Within TASK on r²SCAN geometries, Sn-substituted InAs (F-43m, As-site dopant fraction 6.25%, dopant concentration 1.1×10²¹ cm⁻³) (periodic dopant array, charge state q = 0, cell fixed to the undoped r2SCAN+rVV10 lattice, no SOC) (remark: not checked against measurements) is found to have a number of free holes per dopant atom of 1.
An O-for-As substitution next to antisite Ga on the As sublattice in zinc-blende GaAs (F-43m) (charge 0, spin 1/2, about C1 symmetry, nucleus: Ga with 4 Ga at 2.37 to 2.50 Å, part of the defect and with the most spin) was studied in r²SCAN on HSE06 geometries (remark: the isotropic part lacks core polarization; in a test radical the isotropic part was over 25% off the all-electron value), where its Fermi contact term for ⁶⁹Ga equals -83.4 MHz and its ⁶⁹Ga anisotropic hyperfine parameter b (A∥ = a + 2b) equals 77.7 MHz.
Within PBEsol, GaN (wurtzite), Zn content 4.17% and Sn content 4.17% of cation sites (zero stress, one Ga44Zn2Sn2N48 SQS supercell, best unconstrained minimum-energy path found for switching 48 f.u.) (remark: not checked against measurements) is found to have a polarization switching barrier of 108.1 meV per formula unit.
Within HSE06 + transition-state theory with a kT/h prefactor, a Si dangling bond (backed by two O and one Si) near the interface of SiO2 on Si(110) (1.4 Å into the amorphous SiO2 from interface 1, total charge 0, reaction: Si-F + H2O → Si-OH + HF) (remark: one path at one site in one model; a route with other bond changes is lower; the products have a lower arrangement; not checked against measurements) is found to have a log10 k_−1 (k_−1 in s⁻¹, reverse step, ZPE-corrected) at 125 °C of 4.5 and a log10 k_−1 (k_−1 in s⁻¹, reverse step, ZPE-corrected) at 400 °C of 8.1.
Within r²SCAN+rVV10, the reaction Zr(NH3)* + NH3(g) → Zr(NH3)2* at a top Zr atom (originally bonded to 6 F) on glassy ZrF4 (1.39 nm² slab cell) (remark: not checked against measurements; one site of one small amorphous model) is found to have a reaction energy ΔE for taking up the ligand of -1.39 eV.
The reaction O-H* + O-Al(iBu)2* → (O)2Al(iBu)* + isobutane (later ligand exchange; following O-H* + Al(iBu)3 → O-Al(iBu)2* + isobutane; the grafted Al is bonded to one O and one OH of the surface) on hydroxylated α-Al2O3(0001) with 15.3 bridging OH per nm² (A_cell = 1.37 nm²) was studied in r²SCAN+rVV10 (remark: this method missed its lab check on barriers), where its activation energy equals 0.79 eV and its backward activation energy from the adsorbed product complex equals 0.82 eV.
The band of the umbrella of CH3 bonded to N (4 modes per cell) at the reacting site before the step N-Hf(NH2)(NMe2)2* + NH3 → N-Hf(NH2)2(NMe2)* + HNMe2 (earlier: Hf(NMe2)4 binds at N-H and loses NMe2 as HNMe2, then NH3 replaces the grafted group's NMe2 with NH2, releasing HNMe2) on β-Si3N4(0001) with surface densities of 6.0 nm⁻² for NH2 and 6.0 nm⁻² for NH (1.5 nm² per periodic cell) was studied in PBEsol (remark: not checked against measurements; rough, from few k-points), where its in-plane infrared intensity Ix + Iy per cell equals 4.5 km/mol.
A surface Ga atom (bonded to 4 O, and to 2 O of the adsorbate; 1.9 Å below the adsorbate-free surface's top heavy atom) beside the adsorbed product of the step OH* + CF3COOH → O2CCF3* + H2O on hydroxylated β-Ga2O3(010), with 5.8 terminal OH and 5.8 bridging OH per nm² (coverage 0.73 per nm²) was studied in r²SCAN+rVV10 (remark: the product may have lower forms), where its min. Ga-O bond distance equals 1.90 Å, its d_max(Ga–O) equals 1.97 Å, its shortest Ga–O bond length to the adsorbate equals 2.07 Å and its Ga-O bond length to adsorbate (max) equals 2.17 Å.
A Zn atom (bonded to 3 O; to 4 O without the defect; 2.53 Å from the defect) at an O vacancy (charge 0; the missing O was bonded to 2 Ga and 1 Zn; nearest metals Ga at 1.5 Å, Ga at 1.7 Å, Zn at 2.5 Å, Ga at 3.5 Å and Ga at 3.8 Å) in amorphous Ga-Zn-O with Ga:Zn = 1:1 was studied in LAK on r²SCAN geometries (remark: such values missed their lab check; a learned potential made the glass), where its electric quadrupole interaction constant C_Q(⁶⁷Zn) equals 46.1 MHz.
RuO4 adsorbed on bare monoclinic HfO2(001) (coverage 0.95 per nm², intact) was studied in rev-vdW-DF2//r²SCAN+rVV10 (remark: not checked against measurements; the surface is metastable, as it has a lower form; a bond of the surface opens), where its binding energy to the surface (negative if bound) equals -2.20 eV.
An O atom (bonded to 4 In at 2.14 to 2.21 Å) in amorphous In2O3 (defect-free, quenched sample 5) was studied in HSE06 on r²SCAN geometries (remark: such values missed their lab check; a learned potential made the glass), where its oxygen-17 quadrupolar coupling C_Q equals 1.55 MHz.
Randomly distributed Mg_Al substitutional defects in Al3Sc (Pm-3m) (5.8 defects per 100 lattice sites, i.e. 8% of the Al sublattice) was studied in PBEsol, where its density ρ equals 3.02 g cm⁻³ and its ΔV/V0 vs. the defect-free crystal with equal site count (uncertainty ≥ 0.5 percentage points) equals 1.7 %.
A Gd-for-Al substitution in ordered Ga0.5Al0.5Sb (P-4m2) (atomically ordered alloy, growth limit most favourable to defect formation, gadolinium and aluminum chemical potentials of -2.44 and -0.1 eV, respectively, measured from the elements) was studied in r²SCAN+rVV10 with HSE06 band edges (remark: the defect may not keep this charge in a larger cell; the guest's 4f shell is frozen; not checked against measurements), where its formation energy at the VBM for charge state -2 equals 5.58 eV.
heavily doped GaAs (F-43m) with 3.12% substitution of Ga by Al ([Al] = 6.9×10²⁰ cm⁻³) (periodic charge-neutral doping, pristine r2SCAN lattice constants, SOC not included) was studied in TASK on r²SCAN geometries (remark: the same calculation in HSE06 missed its lab check), where its calculated change in Eg with doping (host-like valence edge to host-like conduction edge) equals 0.047 eV.
Within harmonic transition-state theory on rev-vdW-DF2, the formation of Co(PF3)4* and H* from CoH(PF3)4* on the Co/Si-terminated CoSi(100) slab with N(CH3)2 preadsorbed at a surface density of 2.6 nm⁻² (slab cell with a surface area of 1.56 nm²) (remark: this method missed its lab check on clean surfaces' barriers; may be too fast, as any rise to the separated fragments isn't counted) is found to have a log10 of the probability of reaction per impinging gas molecule at 300 °C, provided the layer does not block it of -3.3.
NiAl (Pm-3m) (under uniaxial tension along [210], all other stress components relaxed) was studied in r²SCAN (remark: past the first instability in r2SCAN), where its lowest normal-mode frequency of a small supercell at tensile strain ε = 30% (centre-of-mass translations omitted, negative for an unstable mode) equals -1.89 THz and its lowest normal-mode frequency of a small supercell at tensile strain ε = 35% (centre-of-mass translations omitted, negative for an unstable mode) equals -3.70 THz.